First-principles data

transition-state theory with Eckart tunneling on PBE0-D3(BJ)//ωB97X-D3(BJ) predicts that the gas-phase reaction RuCp2 + SiCl(OSiH3)3 → RuCpCl + Si(OSiH3)3(cyclo[CHCHCHCHCH]) (second reactant: a molecular model of a chloride; surface modeled: silica) (remark: not checked against measurements) has a log₁₀[k∞(100 °C)/(cm³ molec⁻¹ s⁻¹)] of -47.2, a log₁₀[k∞(200 °C)/(cm³ molec⁻¹ s⁻¹)] of -40.7, a log₁₀[k∞(300 °C)/(cm³ molec⁻¹ s⁻¹)] of -36.3 and a log₁₀[k∞(400 °C)/(cm³ molec⁻¹ s⁻¹)] of -33.2.
LAK on r2SCAN geometries predicts that MgZnO2 (Pmc21) with 6.25% of the Mg sites occupied by Zr (1.3×10²¹ cm⁻³) (ordered alloy, periodic array of neutral dopants, at the undoped r2SCAN lattice, no spin-orbit coupling) (remark: not checked against measurements) has a Fermi velocity relative to that of the undoped band, corrected for supercell zone folding of 0.97, a spectral weight of the unfolded band at the Fermi surface of 93 %, a Zr contribution to the band at the Fermi level of 2.6 % and a fraction of the band on the replaced host atom prior to doping, at the Fermi surface of 0.6 %.
PBEsol ΔSCF on r2SCAN+rVV10 geometries predicts that an F atom (bonded to 2 Zn of the surface) of reacted MoF6 (split into F5MoO (with O from the slab, on Zn) and F (on Zn)) on fluorinated wurtzite ZnO(10-10), with 11.9 F per nm² (coverage 0.75 per nm²) (remark: its lab check passed, but had no case like this; the surface is metastable, as it has a lower form; other products may be lower) has a F 1s binding energy (referenced to the vacuum level of the adsorbate-free surface, calibrated to one measured line) of 691.66 eV.
r2SCAN with semicore states predicts that an O atom (bonded to 3 In and 1 Ga at 1.90 to 2.29 Å) in amorphous In-Ga-Zn-O (In:Ga:Zn = 5:1:6) (defect-free, quenched sample 6) (remark: such values missed their lab check; a learned potential made the glass) has a ¹⁷O quadrupole coupling constant (C_Q) of -2.07 MHz.